Calculated properties

compound & system & theory & remark & oxygen-17 quadrupolar coupling C_Q [MHz] \\
\hline
a-InGaZnO4 obtained at a quenching rate of 270 K ps⁻¹ & O atom (bonded to 1 In and 2 Ga; 3.77 Å from the defect) at an O vacancy (charge +2; the missing O was bonded to 2 Ga and 1 Zn; nearest metals Ga at 2.1 Å, Ga at 2.7 Å, Zn at 2.7 Å, Ga at 3.4 Å and Zn at 3.9 Å) & HSE06 on r²SCAN geometries & such values missed their lab check; a learned potential made the glass & 5.87 \\